DFT results

compound & symmetry & case & functional & remark & result \\
\hline
TaTeI3 & C2/c & - & HSE06 & - & computed VBM–CBM gap 1.62 eV \\
B$_{5}$MgO$_{10}$Y & P2$_{1}$/c & - & r2SCAN & - & shear modulus 76 GPa; modulus of elasticity 197 GPa \\
Zr32CuC31 & Pm-3m & no spin & r2SCAN & - & formation energy per atom -0.95 eV atom⁻¹ \\
Hf2GaSb3 & P-4m2 & - & r2SCAN & - & magnetic moment 0.00 Bohr magnetons per atom \\
OSb$_{3}$Y$_{4}$(3 0 1) surface & I-42d & - & r2SCAN & - & surface energy 0.76 J m⁻² \\
barium rhenium oxide (BaReO$_{4}$) & Cmcm & - & r2SCAN & - & theoretical density 7.31 g/cm3; E$_{hull}$ (compound itself excluded from the hull) 49 meV per atom; cohesion energy 5.81 eV atom⁻¹; Fermi-level density of states 0.29 per eV per atom \\
yttrium bismuth oxide (Y$_{2}$Bi$_{2}$O) & C2/m & (2 0 -1)-oriented surface & r2SCAN & on (20−1), next to Bi and Y & r2SCAN activation energy for dissociation of adsorbed H$_{2}$ 0.83 eV; E$_{a}$(H$_{2}$(g) dissociative adsorption, r2SCAN) 0.74 eV; r2SCAN energy of H$_{2}$ fragments coadsorbed on neighboring sites 0.60 eV; transition-state (TS) energy for H$_{2}$ splitting at the r2SCAN level 0.74 eV \\
CsTi$_{3}$Bi$_{5}$ intermetallic & P6/mmm & - & r²SCAN+rVV10 & - & average volume per atom 30.2 Å^3/atom \\
Pr$_{4}$Sc$_{3}$Ni$_{3}$ intermetallic & P6$_{3}$mc & - & r2SCAN & - & formation energy per atom -0.11 eV atom⁻¹ \\
tin iridium oxide (Sn$_{2}$Ir$_{3}$O$_{10}$) & Cmmm & - & r2SCAN & the magnetic order is undecided & magnetic moment 0.00 Bohr magnetons per atom \\
Mg$_{2}$Ru$_{4}$Al$_{3}$ intermetallic & I4/mmm & - & r2SCAN & - & average volume per atom 14.6 Å^3/atom \\
BaCaCuSe$_{3}$TeY & Cmc2$_{1}$ & neutral missing Te atom, under tellurium-rich conditions & r²SCAN+rVV10 & - & defect formation energy 4.13 eV \\